Simulation summary

Calculations on the mean line of the regular As atoms inside the GaAs in a stack of pseudomorphic Al0.25Ga0.75As layer on a GaAs(001) substrate with HSE06 ΔSCF (remark: one small model of the interface; the alloy is an ordered stand-in) yield a difference of the As 3d binding energy from that of gaseous AsH3 (the solid's counted from the valence band maximum of GaAs, and the gas's from the vacuum level) of -8.40 eV.